Calculated properties

When rhombohedral Y6Se3S2 (R-3m) is calculated with r²SCAN+rVV10, the unscreened plasma energy of free electrons is 2.50 eV, the least unscreened plasma energy over polarisations is 1.76 eV, the lowest plasmon is 17.09 eV, the plasmonic quality −ε1/ε2 at 633 nm is 1.2, the sunlight absorbed by an opaque piece is 39 % and the daylight through a 10 nm film is 63 %.
When Ca3Au3Zn2 (Cmcm) is calculated with DFT-r2SCAN, the nearest neighbours (Au–Zn) is 2.58 Å, the nearest neighbours (Ca–Au) is 3.10 Å and the nearest neighbours (Ca–Zn) is 3.11 Å.
When KCdRuCl6 (P312) is calculated with r²SCAN+rVV10, the mean Bader basin volume (K) is 21.4 Å³, the mean Bader basin volume (Cd) is 16.1 Å³, the mean Bader basin volume (Ru) is 13.4 Å³ and the mean Bader basin volume (Cl) is 30.9 Å³.
When cubic NbV4Sn (F-43m) is calculated with DFT-r2SCAN, the elastic constant (C11) is 215 GPa, the elastic constant (C12) is 147 GPa and the elastic constant (C44) is 56.8 GPa.
We ran DFT-r2SCAN on rhombohedral La4Ce3AcN8 (R-3m) and found that its field gradient Vzz (Ac) is 18.3 ×10²¹ V/m² and its field gradient's asymmetry (Ac) is 0.00.
We ran DFT-r2SCAN on tetragonal Sc2MgIn9 (P4/mmm) and found that its interband ε2 (0.5 eV) is 111, its interband ε2 (0.75 eV) is 72, its interband ε2 (1 eV) is 57, its interband ε2 (1.25 eV) is 52, its interband ε2 (1.5 eV) is 45 and its interband ε2 (2 eV) is 24.
We ran r²SCAN+U on monoclinic Cs7Co4F15 (P21/c) and found that its electron density of states mass is 26 m_e, its effective density of conduction states at 300 K is 3.2e+21 per cm³, its distance to the next conduction band of its spin is 0.00 eV, its hole density of states mass is 26 m_e, its effective density of valence states at 300 K is 3.4e+21 per cm³ and its distance to the next valence band of its spin is 0.00 eV.
We ran DFT-r2SCAN on triclinic NpMoO4(OH)2 (P-1) and found that its site moments (Np) is 2.47 μB and its site moments (Mo) is 0.09 μB.
When monoclinic Ag3RhF6 (P21/c) is calculated with DFT-r2SCAN, the elastic constant (C44) is 10.5 GPa, the elastic constant (C55) is 11.2 GPa, the elastic constant (C66) is 8.9 GPa, the elastic constant (C15) is 3.7 GPa, the elastic constant (C25) is 2.5 GPa and the elastic constant (C35) is 12.4 GPa.
When double hexagonal close-packed Y is calculated with DFT-r2SCAN, the resistivity times mean free path along worst axis is 33.1 ×10⁻¹⁶ Ω m².
We ran DFT-r2SCAN on tetragonal Sc3Ag2Au (P4/mmm) and found that its absorption of a small sphere in water (400 to 700 nm) is 27 μm²/μm³ and its absorption of a small sphere in water (700 to 1350 nm) is 10 μm²/μm³.
When rhombohedral Ca4In3 (R-3m) is calculated with DFT-r2SCAN, the width of hyperbolic range is 0.00 eV and the mean interband ε2 from 800 to 2500 nm is 36.